formula & space group & functional & result \\
\hline
(H3O)FeO(AsF6)2 & Pnma & r2SCAN+U+rVV10 & formation energy -2.01 eV per atom \\
Li5Cd4Al2VS12 & P-4 & DFT (r2SCAN) & volume 21.8 Å³ per atom \\
Co5Cu3Be6 intermetallic & P4/mmm & DFT (r2SCAN) & volume 9.2 Å³ per atom \\
scandium zirconium oxide (Sc2ZrO5) & P2_1/c & DFT (r2SCAN) & density 4.62 g/cm³; energy above competing phases 29 meV/atom; cohesive energy 7.28 eV/atom \\